Calculated properties

Within r²SCAN, Pb2MgTeO6 [Fm-3m] is found to have an energy of formation of -1.6 eV per atom. PuSi2 [P6/mmm] was studied in r²SCAN, where its energy of formation equals -0.6 eV per atom. Within r²SCAN, orthorhombic Sn$_{15}$CuPt$_{16}$Mg$_{32}$ [Fmm2] is found to have an energy of formation of -0.6 eV per atom. Within HSE, Cu2MoO5 [C2/m] is found to have an energy of formation of -1.3 eV per atom. Within r²SCAN, rhombohedral Al$_{4}$Co$_{5}$Mn [R$\bar{3}$m] is found to have an energy of formation of -0.5 eV per atom. Within r2SCAN+rVV10, rhombohedral TeSe$_{2}$ [R$\bar{3}$m] is found to have an energy of formation of 0.0 eV per atom. tetragonal Nb$_{4}$ScC$_{4}$ [I4/m] was studied in r²SCAN, where its energy of formation equals -0.7 eV per atom. rhombohedral InBi$_{2}$Se$_{4}$ [R$\bar{3}$m] was studied in optB88-vdW, where its energy of formation equals -0.4 eV per atom. Within r²SCAN, cubic Ni$_{21}$Lu$_{2}$B$_{6}$ [Fm$\bar{3}$m] is found to have an energy of formation of -0.3 eV per atom. Within r²SCAN, Th2C2Te [C2/c] is found to have an energy of formation of -0.9 eV per atom. Within r²SCAN, monoclinic Au$_{2}$AsP$_{2}$ [C2/m] is found to have an energy of formation of -0.2 eV per atom. Within r²SCAN, D022 Ni$_{3}$W is found to have an energy of formation of 0.0 eV per atom. rocksalt barium polonide was studied in r2SCAN+rVV10, where its energy of formation equals -1.9 eV per atom. orthorhombic Ta$_{16}$Al$_{7}$LuO$_{48}$ [Fmmm] was studied in r²SCAN, where its energy of formation equals -3.1 eV per atom. hexagonal ZnNiDy [P$\bar{6}$2m] was studied in r²SCAN, where its energy of formation equals -0.5 eV per atom. Within GGA-PBEsol, tetragonal ZnMgGe [P4/nmm] is found to have an energy of formation of -0.1 eV per atom.